Calculated properties

According to r2SCAN, HfSiO₄ with a CoV metal gate (remark: a learned potential made the glass) has an electrode work function (WF) after interface cleavage of 3.88 eV and a work per unit area to separate the interface without relaxation of 1.63 J/m². At the r2SCAN+rVV10 level, I4/mmm MoSi2(001) on F-43m ZnS(110) (remark: this method failed a lab check: work of separation) shows a W_sep of 1.16 J/m². At the r2SCAN+rVV10 level, a film of Ta₂AlC (0001) [P6₃/mmc] on Ge (110) [Fd3̄m], coincidence cell 2 shows a d_min (film–substrate) of 2.56 Å and an interfacial dipole of 0.741 eV. According to r2SCAN+rVV10 with HSE06 band edges, a film of SrSnO₃ (010) [Pnma] on InP (100) [F4̄3m], coincidence cell 2 has a VBO (SrSnO₃ relative to InP) of -1.87 eV and a CBO (SrSnO₃ relative to InP) of 0.321 eV. According to r2SCAN+rVV10 with HSE06 band edges, Cmcm ZrSi(010) on Fm-3m SrS(100) (remark: this method failed a lab check: a barrier's change between two metals on one substrate) has an n-type Schottky barrier height of 1.59 eV and a p-type Schottky barrier height of 1.82 eV. According to r2SCAN+rVV10 with HSE06 band edges, a film of AlAs (110) [F4̄3m] on RbLaO₂ (101̄4) [R3̄m] has a VBO (AlAs relative to RbLaO₂) of 0.986 eV and a CBO (AlAs relative to RbLaO₂) of -1.78 eV. According to r2SCAN+rVV10, a film of PbCl₂ (101) [Pnma] on RbYS₂ (101̄4) [R3̄m] has a W_sep of 0.560 J/m², a d_min (film–substrate) of 2.71 Å and an interfacial dipole of 1.08 eV. According to r2SCAN+rVV10 with HSE06 band edges, CoGa₃ (001) [P4₂/mnm] on SrS (100) [Fm3̄m] (remark: this method failed a lab check: a barrier's change between two metals on one substrate) has an n-type Schottky barrier height of 1.09 eV and a p-type Schottky barrier height of 2.32 eV. According to r2SCAN, Ta₃Al₁₃O₂₁ (space group No. 147) has an E_form of -3.02 eV per atom. At the HSE06 level, B4C (space group P-1) shows a calculated band gap E_g of 3.76 eV. In the lab, B4C (R-3m) shows a band gap of 2.09 eV (boron carbide, exact stoichiometry not stated; later revised value). At the r2SCAN+rVV10 with HSE06 band edges level, a film of Cu₂O (110) [Pn3̄m] on SrSiO₃ (100) [C2/c] shows a VBO (Cu₂O relative to SrSiO₃) of 3.66 eV and a CBO (Cu₂O relative to SrSiO₃) of -0.842 eV. At the r2SCAN+rVV10 with HSE06 band edges level, Fm-3m CdF2(111) on Pm-3m KHgF3(100) shows a VBO (CdF₂ relative to KHgF₃) of -2.53 eV and a CBO (CdF₂ relative to KHgF₃) of 0.533 eV.